First-principles data

KSmS2 (10-11) surface [R-3m], terminated by half a plane of K over S, from the bulk band edges
functional: r2SCAN+rVV10
remark: 4f levels left out
electron affinity: 2.32 eV

BaAu2GeS4 (0 1 0) surface [C2221], terminated by Ba over 2 S, from the bulk band edges
functional: HSE06
electron affinity: 2.68 eV

BaSbO2Cl (0 1 0) surface [Cmcm], terminated by half a plane of Cl over Ba, from the bulk band edges
functional: r2SCAN
electron affinity: 2.59 eV

orpiment (As2S3) [P21/c], N on S's site, site 4e at 0.39 0.62 0.9, in the growth that favours it most
functional: r2SCAN+rVV10 with HSE06 band edges
formation energy with Fermi level in mid gap: 2.47 eV

beryllium telluride (BeTe) [F-43m], Te self-interstitial
functional: HSE06
transition level above valence band (+2/+1): 0.22 eV
transition level below conduction band (+2/+1): 2.48 eV
transition level above valence band (+1/0): 0.38 eV
transition level below conduction band (+1/0): 2.32 eV

C2H6O2 [P212121], H vacancy, site at 0.12 0.12 0.32, multiplicity 4, Wyckoff letter a
functional: r2SCAN+rVV10 with HSE06 band edges
unpaired electrons (charge +1): 0.00
unpaired electrons (charge 0): 1
unpaired electrons (charge -1): 0.00

Li2O2 [C2/m]
functional: r2SCAN with HSE06 band edges
remark: only lower bounds
p type limit above valence band: -0.08 eV
n type limit below conduction band: 2.47 eV

rhombohedral silver bismuth selenide [R-3m], antisite Bi on the Ag sublattice, optimal growth conditions for forming the defect
functional: r2SCAN with HSE06 band edges
remark: further charges may be stable
formation energy with Fermi level in mid gap: 0.29 eV

indium(III) bromide (InBr3) [R-3], In vacancy, optimal growth conditions for forming the defect
functional: r2SCAN+rVV10 with HSE06 band edges
formation energy with Fermi level in mid gap: 4.76 eV

zinc-blende Si0.5Ge0.5, Si vacancy adjacent to a Si vacancy, ordered arrangement of the alloy atoms
functional: r2SCAN
remark: v_Si–v_Si(+1) can rearrange into a lower defect; v_Si–v_Si can rearrange into a lower defect
binding energy (positive if they attract) (v_Si(0) + v_Si(+1) → v_Si–v_Si(+1)): 0.68 eV

AgCuIn2S4 (1 0 2) surface [I-4], terminated by S over AgCuIn2S3, from the bulk band edges
functional: HSE06
ionization energy: 6.05 eV

ZrO2 [P42/nmc], Ru on Zr's site
functional: DD-RSH-CAM
remark: further charges may be stable
transition level above valence band (-1/-2): 4.64 eV
transition level below conduction band (-1/-2): 2.02 eV
transition level above valence band (-2/-4): 4.91 eV
transition level below conduction band (-2/-4): 1.75 eV

monoclinic hafnium oxide, In on the Hf site adjacent to the Cu interstitial
functional: HSE06
remark: the host may rearrange around In_Hf–Cu_i(-2)
net spin moment (charge -2): 0 μB

Na2PtH6 [Fm-3m], Mg on the Na site
functional: r2SCAN with HSE06 band edges
transition level above valence band (+1/0): 4.47 eV
transition level below conduction band (+1/0): 0.13 eV

rhombohedral lanthanum ferrite
functional: r2SCAN+U
nearest neighbours (Fe–O): 2.00 Å
nearest neighbours (La–O): 2.41 Å

α-P3N5 [C2/c], (100) surface, ending in N over PN
functional: r2SCAN
outer atoms move out from slab middle (N): -0.23 Å

ordered Mg0.75Zn0.25Se [P-43m], Se vacancy, optimal growth conditions for forming the defect
functional: r2SCAN+rVV10 with HSE06 band edges
remark: further charges may be stable
formation energy with Fermi level in mid gap: 2.42 eV

NaBS2O8 [P2/c], Be on the B site
functional: r2SCAN with HSE06 band edges
remark: further charges may be stable
zero phonon line (electron capture at charge 0): 5.79 eV
relaxation energy (electron capture at charge 0): 1.50 eV
mean phonon energy (electron capture at charge 0): 92 meV
lower bound on the Huang Rhys factor (electron capture at charge 0): 16.3
classical barrier to nonradiative capture (electron capture at charge 0): 3.05 eV
emission peak if radiative (electron capture at charge 0): 4.28 eV

stannite-type copper cobalt tin selenide (1 1 0) surface, terminated by Se over 2 Cu, from the bulk band edges
functional: r2SCAN
ionization energy: 5.47 eV

zinc silicate-III [Pnma], Eu on the Zn site, optimal growth conditions for forming the defect
functional: r2SCAN with HSE06 band edges
formation energy with Fermi level at valence band top (charge +1): -1.64 eV
formation energy with Fermi level at valence band top (charge 0): 1.25 eV
formation energy with Fermi level at valence band top (charge -1): 6.31 eV

tin arsenide (SnAs) [C2/m]
functional: r2SCAN+rVV10
nearest neighbours (Sn–As): 2.64 Å

LaCrTeO6 [P-31c], neutral Te vacancy, Te-rich
functional: r2SCAN+U
formation energy: 7.20 eV

HfZrO4 [Pc], Sc on Hf's site next to Si on Hf's site, an ordered alloy
functional: HSE06
remark: the host may rearrange around Sc_Hf–Si_Hf(+1); the host may rearrange around Sc_Hf(+1)
binding energy (positive if they attract) (Fermi level at the host's own trapped hole's level): -0.03 eV

La3CuSnSe7 [P63], antisite Cu on the La sublattice
functional: HSE06
remark: further charges may be stable
transition level above valence band (0/-1): 0.18 eV
transition level below conduction band (0/-1): 2.00 eV
transition level above valence band (-1/-2): 0.72 eV
transition level below conduction band (-1/-2): 1.46 eV